crystal, symmetry, functional, remark, result
Sr2CdO3, I4/mmm, LDA (VWN), doubtful, directional harmonic mean hole mass ⟨1/mh*⟩⁻¹ 1.220 mₑ
CaMg5As4, "P-3m1, #164", HSE06, -, atomic volume 22.3 Å3/atom